Calculated properties

compound & space group & case & method & remark & ¹⁷O hyperfine coupling (Axx + Ayy + Azz)/3 [MHz] & ¹⁷O anisotropic HFCC A_aniso (A∥ = A_iso + 2A_aniso) [MHz] & electric quadrupole interaction constant eQV_zz/h of O-17 [MHz] & asymmetry parameter η & local spin population from Voronoi analysis [electrons] & PAW-sphere s spin population of the atom [electrons] \\
\hline
monoclinic HfO₂ & #14 & Ca on the Hf site (CaHf), charge -1, spin 1/2, about C1 symmetry, nucleus: O with 2 Hf at 1.96 to 2.04 Å and 1 Ca at 2.20 Å, 2.93 Å from the atom with the most spin & HSE06 hybrid DFT & this charge is never the stable one & -3.66 & -2.99 & 1.63 & 0.34 & 0.016 & 0.001 \\